DFT results

## LaGdCuO4 (Pbcm)
r2SCAN+U, with HSE06's ε∞ results
max. Gamma-point phonon frequency (incl. LO/TO splitting): 677 cm^-1
refractive index for light polarised along the slowest principal axis: 2.22

## Sc4S3 (R-3m), spin-orbit: if heavy
anisotropic Eliashberg theory in r2SCAN results
anisotropic Eliashberg Tc (r2SCAN, with any spin-orbit correction): 0.1 K

## BaFe2S3 (Pmc21)
r2SCAN results
modulus of rigidity (G): 21 GPa
Young modulus: 53 GPa

## YCuPt2O6 (Cmmm)
r2SCAN+U results
remark: the magnetic order is undecided
net spin moment: 0.0 μB per atom

## RhSbO4 (I41md)
r2SCAN results
net spin moment: 0.0 μB per atom

## LiTiPtIn (F-43m)
r2SCAN results
remark: without scattering by electrons
lattice thermal conductivity along the a axis at room temperature from the Boltzmann transport equation with r2SCAN: 1.62 W/(m·K)
lattice thermal conductivity along the b axis at room temperature (BTE, r2SCAN): 1.62 W/(m·K)
κL along c at room temperature (r2SCAN-BTE): 1.62 W/(m·K)
r2SCAN-BTE orientationally averaged lattice thermal conductivity at room temperature in the isotopically pure limit: 1.69 W/(m·K)
max. principal κL (300 K, BTE, r2SCAN): 1.62 W/(m·K)

## YCu2O4 (C2/c)
r2SCAN+U with independent particles and r2SCAN+U's gap, at long wavelengths results
static birefringence Δn (IPA): 0.819
long-wavelength refractive index (IPA): 2.80

## Bi2SeS2 (Pnma)
strained cells' levels (r2SCAN, without spin-orbit coupling) results
deformation potential E_def of the valence band: 1.4 eV